Computed values

According to DFT (r2SCAN), the (110) surface of Sc5Al3 (P4/mmm) (11.0 Å film) has a work function Φ of 3.35 eV.
At the r2SCAN+rVV10 level, a (10-10)-oriented surface of Ni2Pd (P-3m1) (film thickness 9.0 Å) shows a work function Φ of 4.73 eV.
According to hybrid DFT (HSE06), a (110)-oriented surface of GaNiSc2 (P4/mmm) (film thickness 6.8 Å) has a work function Φ of 3.78 eV.
According to r2SCAN+SOC, a (110)-oriented surface of RuTi2W (P4/mmm) (film thickness 8.7 Å) has a work function Φ of 4.59 eV.
According to hybrid DFT (HSE06), the (101) surface of Au2SiTe4 (I-42m) (15.6 Å film) has a work function Φ of 5.25 eV.
According to DFT (r2SCAN), the (11-20) surface of Ti2Co2NiSi4 (P-3m1) (5.7 Å film) has a work function Φ of 4.35 eV.
At the DFT (PBEsol) level, a (110)-oriented surface of BiScSe (P4/nmm) (film thickness 8.1 Å) shows a work function Φ of 3.76 eV.
At the DFT (r2SCAN) level, the (001) surface of Au6CuAl2 (Fmmm) (12.4 Å film) shows a work function Φ of 4.82 eV.
According to OFR2, a (311)-oriented surface of BNi2 (Fm-3m) (film thickness 8.7 Å) has a work function Φ of 4.49 eV.
At the DFT (PBEsol) level, a (010)-oriented surface of AgGa2Sc2 (C2/m) (film thickness 4.2 Å) shows a work function Φ of 4.04 eV.
According to optB88-vdW, a (110)-oriented surface of Ba4Mg5Y (P4/mmm) (film thickness 11.6 Å) has a work function Φ of 1.30 eV.
At the hybrid DFT (HSE06) level, the (110) surface of Y4Au5In (P4/mmm) (10.0 Å film) shows a work function Φ of 3.37 eV.